First-principles data

Formula, Case, Method, Remark, Minimum Cl-Ru distance [Å], Minimum Cl-Al distance [Å], Bader partial charge on the Cl solute [e], "GB expansion along the plane normal, referenced to the clean GB [Å]"
Cl-for-Ru substitution at the Σ7 [1̄11] (321) symmetrical tilt GB of RuAl (CsCl prototype), GB solute coverage = 3.0 atoms nm⁻², r2SCAN, the solute changed the boundary's structure, 2.37, 2.46, -0.80, 0.43